DFT results

At the PET-OMat-S (machine-learned potential) level, a neutral Se interstitial (Seᵢ) in Ta₃MoS₆Se₂ [#44] (24-atom cell, from the pure elements) (remark: doubtful: it includes the strain energy of another functional's geometry) shows a defect formation enthalpy ΔH_f of 2.5 eV.
According to r²SCAN, a neutral V vacancy in K2H2VOF5 [C2/c] (44-atom cell, from the pure elements) (remark: doubtful: two programs disagree under PBEsol) has a defect formation enthalpy ΔH_f of 6.5 eV.
At the r²SCAN level, a neutral missing Zn atom (v(Zn)) (site 1 of 4) in ordered ZnS₀.₅Se₀.₅ [#26] (32-atom cell, from the pure elements) shows a defect formation enthalpy ΔH_f of 3.8 eV.
At the r2SCAN+SOC level, a neutral missing S atom (v(S)) (next to 4 Zn) in Mg₂CdZn₃S₆ [#8] (24-atom cell, from the pure elements) shows a defect formation enthalpy ΔH_f of 4.3 eV.
According to MACE-MPA-0+D3(BJ) (machine-learned potential), a neutral missing Cu atom (v(Cu)) (site 1 of 2) in MgCu₂P₂O₈ [#5] (52-atom cell, from the pure elements) has a defect formation enthalpy ΔH_f of 1.4 eV.
According to HSE06+D3(BJ), a neutral Te vacancy (site 3 of 3) in In8Te3Se4S [P3m1] (48-atom cell, from the pure elements) (remark: doubtful: it includes the strain energy of another functional's geometry) has a defect formation enthalpy ΔH_f of 2.1 eV.
According to SCAN+rVV10, a neutral S-on-Se antisite defect (S(Se)) (site 3 of 4) in a sheet of Sn₃GeS₄Se₄ (36-atom cell, from the pure elements) (remark: doubtful: it includes the strain energy of another functional's geometry) has a defect formation enthalpy ΔH_f of -0.3 eV.
According to r²SCAN, a neutral Al-on-Hf antisite defect (Al(Hf)) in Hf₃Au₂CuAl₃ [#157] (27-atom cell, from the pure elements) has a defect formation enthalpy ΔH_f of 1.0 eV.
According to GGA-PBEsol, a neutral missing Au atom (v(Au)) in Na₃AuIn₂ [#227] (24-atom cell, from the pure elements) has a defect formation enthalpy ΔH_f of 1.5 eV.
At the r²SCAN level, a neutral missing Sn atom (v(Sn)) (site 1 of 4) in Sn₄GeSi₉ [#8] (42-atom cell, from the pure elements) shows a defect formation enthalpy ΔH_f of -0.4 eV.
According to GGA-PBEsol, a neutral Pt-on-Fe antisite in Fe2Pt3Ni3 [Pmmm] (32-atom cell, from the pure elements) has a defect formation enthalpy ΔH_f of 0.4 eV.
According to PET-OMAD-S (machine-learned potential), a neutral missing C atom (v(C)) (site 2 of 2) in Y₆C₃Se₂ [#12] (33-atom cell, from the pure elements) has a defect formation enthalpy ΔH_f of 1.2 eV.
At the r²SCAN level, a neutral missing Ru atom (v(Ru)) in skutterudite CeRu₄P₁₂ (34-atom cell, from the pure elements) (remark: doubtful: it includes the strain energy of another functional's geometry) shows a defect formation enthalpy ΔH_f of 5.8 eV.
At the optPBE-vdW level, a neutral missing Ag atom (v(Ag)) (site 1 of 2) in ScAg₂GaS₄ [#82] (32-atom cell, from the pure elements) (remark: doubtful: it includes the strain energy of another functional's geometry) shows a defect formation enthalpy ΔH_f of 1.0 eV.
At the GGA-PBEsol level, a neutral C vacancy in VW2CN2 [P3m1] (24-atom cell, from the pure elements) shows a defect formation enthalpy ΔH_f of 2.3 eV.
According to GGA-PBEsol, a neutral Bi interstitial (Biᵢ) in CoCuSnBi [#156] (36-atom cell, from the pure elements) (remark: doubtful: the cell, or its vacuum, may be too small for this result) has a defect formation enthalpy ΔH_f of 2.3 eV.
According to r2SCAN+rVV10, a neutral Sc-on-Mn antisite defect (Sc(Mn)) in thiospinel Sc₂MnS₄ (28-atom cell, from the pure elements) (remark: not the ground state; doubtful: it includes the strain energy of another functional's geometry) has a defect formation enthalpy ΔH_f of -1.4 eV.
According to r2SCAN+D3(BJ)-ATM, a neutral Ba vacancy (3-fold site) in Ba4N2HBr [R-3m] (32-atom cell, from the pure elements) has a defect formation enthalpy ΔH_f of 4.1 eV.
At the GGA-PBEsol level, a neutral missing La atom (v(La)) (10-fold site) in La₂Cu₂P₃ [#2] (28-atom cell, from the pure elements) shows a defect formation enthalpy ΔH_f of 5.0 eV.
According to GGA-PBEsol, a neutral Al-on-C antisite defect (Al(C)) (next to 6 W) in NbWAlC [#164] (32-atom cell, from the pure elements) has a defect formation enthalpy ΔH_f of 4.7 eV.
At the r2SCAN+SOC level, a neutral missing Ta atom (v(Ta)) in TaWMo₂ [#123] (32-atom cell, from the pure elements) shows a defect formation enthalpy ΔH_f of 5.0 eV.
According to GGA-PBEsol, a neutral missing Y atom (Va(Y)) in scheelite-type yttrium vanadate (24-atom cell, from the pure elements) has a defect formation enthalpy ΔH_f of 14.7 eV.
At the r2SCAN+rVV10 level, a neutral missing Ga atom (v(Ga)) in Ti₂MnRh₂CuGa₂ [#115] (32-atom cell, from the pure elements) shows a defect formation enthalpy ΔH_f of 3.7 eV.
At the SevenNet-0 (machine-learned potential) level, a neutral missing O atom (v(O)) in Ti₈C₄NO₃ [#166] (32-atom cell, from the pure elements) shows a defect formation enthalpy ΔH_f of 4.5 eV.
At the MACE-MPA-0 (machine-learned potential) level, a neutral Ge vacancy (site 2 of 4) in Pt3Ni5Ge5Si3 [Cm] (32-atom cell, from the pure elements) shows a defect formation enthalpy ΔH_f of 1.5 eV.
According to SCAN+rVV10, a neutral missing Te atom (v(Te)) (site 4 of 4) in Cd₂Hg₃STe₄ [#8] (30-atom cell, from the pure elements) (remark: doubtful: it includes the strain energy of another functional's geometry) has a defect formation enthalpy ΔH_f of 1.1 eV.
At the GGA-PBEsol level, a neutral missing Sn atom (v(Sn)) (10-fold site) in Ni₂Sn₃ [#194] (30-atom cell, Sn-rich) shows a defect formation enthalpy ΔH_f of 1.7 eV.
At the MACE-MPA-0 (machine-learned potential) level, a neutral missing Nb atom (v(Nb)) (site 2 of 2) in Ti₅Nb₃C₄ [#8] (24-atom cell, from the pure elements) shows a defect formation enthalpy ΔH_f of 3.8 eV.
According to SevenNet-0 (machine-learned potential), a neutral missing Pd atom (v(Pd)) (site 1 of 3) in MnPd₅ [#38] (36-atom cell, Pd-rich) has a defect formation enthalpy ΔH_f of 1.0 eV.
According to PET-MAD-S 1.6 (machine-learned potential), a neutral missing Ir atom (v(Ir)) (site 2 of 3) in La₂Ir₄CuGa₃ [#115] (30-atom cell, from the pure elements) has a defect formation enthalpy ΔH_f of 1.1 eV.
At the r²SCAN level, a neutral K vacancy (site 2 of 2) in K3InCl6 [R-3] (30-atom cell, from the pure elements) shows a defect formation enthalpy ΔH_f of 5.9 eV.
At the r²SCAN level, a neutral Zn-on-Te antisite defect (Zn(Te)) (site 3 of 3) in ordered ZnS₀.₂₅Te₀.₇₅ [#160] (32-atom cell, from the pure elements) shows a defect formation enthalpy ΔH_f of 3.7 eV.